{"formula": "cubic Pt3Mo", "sg": "Pm-3m, #221", "case": "on the lattice of CrPt3", "xc": "TM", "magnetization M [μB/atom]": 0.4}
{"formula": "monoclinic PdCo4Mn", "sg": "P2/m, #10", "xc": "PBEsol+SOC", "magnetization M [μB/atom]": 1.8}
{"formula": "orthorhombic Co4IrNi3", "sg": "C222, #21", "xc": "GGA-PBEsol", "remark": "doubtful: it relaxed to a cell whose proportions differ from the given one's by over 8%", "magnetization M [μB/atom]": 1.1}
{"formula": "triclinic Nb2Co3O8", "sg": "P-1, #2", "xc": "r²SCAN", "remark": "doubtful: two programs disagree under PBEsol", "magnetization M [μB/atom]": 0.7}
{"formula": "orthorhombic SnFeAg2S4", "sg": "Fmm2, #42", "xc": "GGA-PBEsol", "magnetization M [μB/atom]": 0.0}
{"formula": "cubic FeLaBa2O6", "sg": "Fm-3m, #225", "xc": "r²SCAN", "remark": "not the ground state", "magnetization M [μB/atom]": 0.3}
{"formula": "beta-Co2As2O7", "case": "at 10 GPa", "xc": "GGA-PBEsol", "magnetization M [μB/atom]": 0.5}
{"formula": "orthorhombic CrCuO2", "sg": "Cmcm, #63", "case": "+1.5% uniaxial strain along [100]", "xc": "GGA-PBEsol", "magnetization M [μB/atom]": 0.0}
{"formula": "trigonal CuAcTeO6", "sg": "P312, #149", "case": "+1.2% shear strain between [11-20] and [0001]", "xc": "PBEsol+SOC", "magnetization M [μB/atom]": 0.2}
{"formula": "trigonal VHf3C2Si2", "sg": "P3m1, #156", "xc": "HSE", "magnetization M [μB/atom]": 0.1}
{"formula": "orthorhombic CrCaOTe", "sg": "Pmn2_1, #31", "xc": "HISS", "remark": "doubtful: it relaxed to a cell whose proportions differ from the given one's by over 8%", "magnetization M [μB/atom]": 0.0}
{"formula": "cubic AlPtFeMn", "sg": "F-43m, #216", "xc": "r²SCAN", "remark": "doubtful: the run may have ended in a false, metastable or unconverged electronic or spin state", "magnetization M [μB/atom]": 1.5}
{"formula": "orthorhombic VMgCa2O4", "sg": "Cmmm, #65", "xc": "r²SCAN", "remark": "not the ground state", "magnetization M [μB/atom]": 0.4}
{"formula": "MnCo2Zn4", "sg": "R-3m", "xc": "r²SCAN", "magnetization M [μB/atom]": 0.9}
{"formula": "cubic PdFe3O", "sg": "Pm-3m, #221", "case": "on the lattice of Fe3PdN", "xc": "HSE12", "magnetization M [μB/atom]": 2.1}
{"formula": "cubic Ni2FeGe", "sg": "Fm-3m, #225", "xc": "r²SCAN", "magnetization M [μB/atom]": 0.9}
{"formula": "tetragonal AlCo2FeC", "sg": "P4/mmm, #123", "case": "+2% biaxial strain in the (100) plane, other dimensions held", "xc": "r²SCAN", "magnetization M [μB/atom]": 0.8}
{"formula": "rhombohedral CuCaF6", "sg": "R-3, #148", "case": "-0.8% biaxial strain in the (0001) plane", "xc": "r2SCAN+D3(BJ)-ATM", "magnetization M [μB/atom]": 0.1}
{"formula": "L12 Pd3Fe", "sg": "Pm-3m, #221", "case": "+3% biaxial strain in the (110) plane", "measured": "unstrained Pd3Fe (Cu3Au type, Pm-3m): saturation moment per atom 1.09 μB (0 K, ordered state)", "xc": "OFR2", "magnetization M [μB/atom]": 1.1}
{"formula": "tetragonal IrPrSi", "sg": "P4/nmm, #129", "xc": "r²SCAN", "remark": "doubtful: it relaxed to a cell whose proportions differ from the given one's by over 8%; 4f moments left out", "magnetization M [μB/atom]": 0.0}
{"formula": "rhombohedral Cu3Rh2", "sg": "R-3m, #166", "case": "on the lattice of Au2Cu3", "xc": "GGA-PBEsol", "magnetization M [μB/atom]": 0.4}
{"formula": "trigonal PtNi2", "sg": "P-3m1, #164", "xc": "SOGGA11", "magnetization M [μB/atom]": 0.6}
{"formula": "orthorhombic CuSiSO2", "sg": "Pmc2_1, #26", "case": "at 4 GPa", "xc": "MS-B86bl", "remark": "doubtful", "magnetization M [μB/atom]": 0.1}
{"formula": "VWS2Te2", "sg": "P3m1", "xc": "rVV10", "magnetization M [μB/atom]": 0.1}
{"formula": "L12 Ni3Cr", "sg": "Pm-3m, #221", "case": "+2% uniaxial strain along [001], other dimensions held", "xc": "MS-PBEl", "magnetization M [μB/atom]": 0.5}
{"formula": "cubic MnZrF6", "sg": "Fm-3m", "xc": "optB88-vdW+SOC", "magnetization M [μB/atom]": 0.6}
{"formula": "tetragonal MnNiRhTa", "sg": "I-4m2, #119", "xc": "GGA-PBEsol", "magnetization M [μB/atom]": 0.0}
{"formula": "HfVSi2O7", "sg": "C2", "case": "at 1.5 GPa", "xc": "PBEsol+SOC", "magnetization M [μB/atom]": 0.3}
{"formula": "tetragonal InRh2Fe", "sg": "P4/mmm, #123", "case": "at 3 GPa", "xc": "r²SCAN", "magnetization M [μB/atom]": 1.2}
{"formula": "TiVMo2O6", "sg": "R3", "case": "+3.6% biaxial strain in the (0001) plane, other dimensions held", "xc": "DFT-LDA", "remark": "doubtful", "magnetization M [μB/atom]": 0.1}
{"formula": "cubic AlMn2Mo", "sg": "Fm-3m, #225", "case": "-4.5% biaxial strain in the (001) plane", "xc": "rVV10", "magnetization M [μB/atom]": 0.2}
{"formula": "tetragonal CuPd3Mn2", "sg": "P4/mmm, #123", "xc": "HSEsol", "remark": "doubtful: it relaxed to a cell whose proportions differ from the given one's by over 8%", "magnetization M [μB/atom]": 0.0}